Calculated properties

Zn2SeS (P-4m2), (100)-oriented surface by r²SCAN -> surface energy per unit area 0.47 J m⁻²
Lu2UO6 (Immm) by phonons at Γ and the response to a field (r²SCAN) -> DC dielectric constant specified in the AMSET settings 22.0, effective polar phonon energy 69 meV